{"compound": "hydroxylated MgO(111), with 13.1 bridging OH per nm²", "system": "band of the O-H stretch of OH bonded to three Mg (4 modes per cell) at the reacting site before the step O-H* + SiMe3(NMe2) → O-SiMe3* + HNMe2, computational cell 0.9 nm² in area", "method": "rev-vdW-DF2", "mean bond distance of the stretching bonds [Å]": 0.964}
{"compound": "polar orthorhombic (Pca21) ZrO2 with Y on 12.5% of the cation sites, Ti on 6.25% of the cation sites and compensating vacancies on 3.12% of the O sites", "system": "stress-free, one quasi-random Zr26Y4Ti2O62 cell, single domain, axis 1 the long one and 3 along the polarization as counted from fluorite", "method": "HSE", "remark": "not checked against measurements; the polar phase is strongly distorted", "elastic stiffness coefficient c11 (Voigt notation) [GPa]": 336, "elastic stiffness coefficient c22 (Voigt notation) [GPa]": 389, "elastic stiffness coefficient c33 (Voigt notation) [GPa]": 390, "elastic stiffness coefficient c23 (Voigt notation) [GPa]": 126, "elastic stiffness coefficient c13 (Voigt notation) [GPa]": 100, "elastic stiffness coefficient c12 (Voigt notation) [GPa]": 130}
{"compound": "aluminum nitride", "system": "interstitial tungsten atom (Wᵢ), charge state 0, orientational average", "method": "PBEsol (partly with r2SCAN force constants) + T-matrix and Boltzmann transport", "remark": "the same calculation in r2SCAN missed its lab check; from a small supercell, whose images affect the defect strongly", "critical defect density n_c for a 10% loss of lattice thermal conductivity (LTC) at 300 K [cm⁻³]": 1.7e+18, "critical defect density n_c for a 50% loss of lattice thermal conductivity (LTC) at 300 K [cm⁻³]": 2.2e+19}
{"compound": "C", "space_group": "Fd-3m", "system": "O on C's site next to a vacancy of C, charge -2, spin 1, about Cs symmetry, nucleus: C with 3 C at 1.49 to 1.50 Å, 2.69 Å from the atom with the most spin, mean of 2 alike", "method": "HSE", "A_iso(¹³C) [MHz]": 138, "dipolar ¹³C hyperfine coupling constant T (A∥ = a_iso + 2T) [MHz]": 26.8, "atomic spin population (Voronoi partitioning) [electrons]": 0.506, "s-orbital spin population in the atom's PAW sphere [electrons]": 0.046, "integrated p spin density inside the atomic PAW sphere [electrons]": 0.296}
{"compound": "MoBr₄* dissociation to MoBr₃* + Br* at the (110) surface of molybdenum", "method": "r2SCAN+rVV10//rev-vdW-DF2", "remark": "the same calculation in rev-vdW-DF2 missed its lab check; the path may rise further; it probably has a faster way to split; only an estimate, as no saddle converged; a reactant or product has no intact minimum; further bonds break past the saddle", "energy barrier for the surface reaction from the adsorbed initial state [eV]": 0.00, "apparent activation energy relative to the gas-phase reactant [eV]": -6.63}
{"compound": "slab model of the orthorhombic Pca21 Hf₀.₅Zr₀.₅O₂ (111) surface (free-standing, 5 cation layers)", "system": "c as the polar axis, Hf and Zr alternating plane by plane, each face of the 45 Å² slab cell carrying 4 × (NH instead of O)", "method": "r2SCAN+rVV10", "remark": "not checked against measurements", "mean cation–N bond length for 4-coordinate N on the negatively polarized surface [Å]": 2.16, "mean Bader charge on N atoms coordinated to 4 cations on the negatively poled surface [e]": -1.65, "average cation–NH bond length for 3-fold coordinated NH on the negative polar surface [Å]": 2.26, "Bader charge averaged over NH species bonded to 3 cations at the surface with negative bound charge [e]": -1.23, "average cation–NH₂ bond length for 2-fold coordinated NH₂ on the negative polar surface [Å]": 2.32, "Bader charge averaged over NH₂ species bonded to 2 cations at the surface with negative bound charge [e]": -0.65}
{"compound": "diamond-cubic Ge", "space_group": "Fd-3m", "system": "La on Ge's site", "method": "r2SCAN with HSE06 band edges", "remark": "an unsure finite-size correction; not converged with the cell's size; spin-orbit coupling matters here, and is left out; less sure for a partly filled d or f shell; a charge may not be stable; this method missed its lab check", "trap level E_t − E_v (1+/0) [eV]": 0.40, "donor ionization energy (1+/0) [eV]": 0.36, "acceptor ionization energy (0/1−) [eV]": 0.41, "trap depth E_c − E_t (0/1−) [eV]": 0.35}
{"compound": "amorphous InGaZnO4 of low density (4.75 g/cm³)", "system": "Zn atom (bonded to 4 O at 1.94 to 2.01 Å), defect-free, quenched sample 7", "method": "HSE06 on r2SCAN geometries", "remark": "such values missed their lab check; a learned potential made the glass; the sign means little, as η is near 1", "⁶⁷Zn C_Q [MHz]": -14.4}
{"compound": "substitutional C on the Ni site 0.7 Å below the Ni-terminated δ-Ni₂Si(100) surface", "system": "c > a > b cell setting, C does not stay on the site when relaxed", "method": "BEEF-vdW on rescaled rev-vdW-DF2 geometries", "remark": "the same calculation in rev-vdW-DF2 missed its lab check on pure metals; the clean slab may be magnetic", "substitutional formation energy (C from CH₄(g) − 2 H₂(g), Ni to ferromagnetic solid Ni) [eV]": 3.81}
{"compound": "tetragonal Ni₁₂P₅", "system": "r2SCAN-relaxed structure", "method": "GGA-PBEsol", "(ρ₀λ)_a, constant mean free path [×10⁻¹⁶ Ω m²]": 18.6, "(ρ₀λ)_c, constant mean free path [×10⁻¹⁶ Ω m²]": 11.2, "product of bulk resistivity and electron mean free path ρ_0λ (constant λ, conductivity averaged over directions) [×10⁻¹⁶ Ω m²]": 15.3}
{"compound": "zinc oxide", "system": "complex formed by an interstitial hydrogen atom and lithium on the zinc site (Hᵢ–Li_Zn), charge 0, C3v symmetry, local vibrational mode: the highest of 5, mainly a stretch of O-H", "method": "RPBE at r2SCAN's lattice", "ω_harm [cm^-1]": 3667}
{"compound": "metathesis reaction WCl₆ + SiH₂Cl₂ → WHCl₅ + SiHCl₃ in the gas phase", "method": "ωB97M-V//ωB97X-D3(BJ)", "remark": "not checked against measurements", "activation enthalpy at 298 K relative to the separated reactants on the singlet surface [kJ mol⁻¹]": 83.2}
{"compound": "GaN(0001) with 0.75 ML NH₂ and 0.25 ML NH₃ on the top-layer Ga atoms", "system": "band of the Ga-N stretch of NH2 bonded to Ga (mixed with the torsion of NH2 bonded to Ga; motion of the slab's own bonds; 10 modes per cell), computational cell 1.0 nm² in area", "method": "rev-vdW-DF2", "remark": "the slab has an unscreened polarization field", "mean bond distance of the stretching bonds [Å]": 1.934}
{"compound": "clean C54-TiSi₂(001)", "system": "Cl atom (bonded to Ti of the surface) of reacted TiCl4 (split into Cl3Ti (on Si and Ti) and Cl (on Ti)), adsorbed at a surface density of 0.64 × 10¹⁴ per cm²", "method": "r2SCAN on r2SCAN+rVV10 geometries", "remark": "the thin slab distorts; the surface is metastable, as it has a lower form; other products may be lower", "ground-state Bader charge of Cl [e]": -0.64, "Bader charge of Cl with the core hole (hole charge included) [e]": -0.02, "ΔN_Bader of the adsorbate (core-hole state minus ground state, overestimates charge transfer)": 0.45}
{"compound": "clean Cu(111)", "system": "reaction Si2Cl6 → Si(SiCl3)Cl2* + Cl* at a full inhibitor layer of butanethiol (bound by BuSH → C4H9S* + ½ H2; 6.1 per nm²), less one molecule per cell,, 1.48 nm² supercell, gas pressure 10 Pa", "method": "transition-state theory on optB88-vdW//r2SCAN+rVV10", "remark": "not checked against measurements; a product has no bond to the surface, and might desorb; the product can fall back, so it assumes a further step that takes 1 s; with estimated vibrations", "log10 of the site-normalised net rate (s⁻¹) at 250 °C, parallel reactions not considered": -14.2, "log10 of the site-normalised net rate (s⁻¹) at 400 °C, parallel reactions not considered": -13.8, "log10 of the site-normalised net rate (s⁻¹) at 550 °C, parallel reactions not considered": -13.5}
{"compound": "an extra Cu atom in porous organosilicate glass (SiCOH) with two methyl groups to three Si", "system": "Fermi level at mid-gap", "method": "PBEsol on r2SCAN geometries", "remark": "not checked against measurements; the glass is a bond-switching model", "most stable charge state [e]": 1}